Compound; Case; Functional; Remark; Fermi-contact hyperfine coupling a for silicon-29 [MHz]; Anisotropic HF interaction constant b for ²⁹Si (defined by A∥ = a + 2b) [MHz]
Si; Al_Si–Al_Si center, charge -1, spin 1/2, about D3d symmetry, nucleus: Si with 3 Si at 2.34 to 2.35 Å and 1 Al at 2.40 Å, 2.4 Å from the atom with the most spin, mean of 6 alike; PBEsol on HSE06 geometries; the isotropic part lacks core polarization; -6.21; -2.87